According to hybrid DFT (HSE06), VGeO₂ in R-3m, rhombohedral has a calculated energy gap of 0.00 eV.
According to PET-OMat-S (machine-learned potential), Nb2NiPt in Pmm2 (1 + 1 superlattice) has a Debye temperature from elastic constants of 319.5 K.